## ZrTiCo$_{2}$P$_{2}$ (space group #115)
DFT-r2SCAN results
cell volume per atom: 14.3 A^3/atom